rVV10 run on MoSeTe in R3m, sheet, 2 layers finished: calculated lowest direct bandgap = 0.784 eV
r²SCAN run on (010)-oriented GeSc₂SeTe₃ surface in Imm2, 8.7 Å thick finished: calculated band gap Eg = 0.4 eV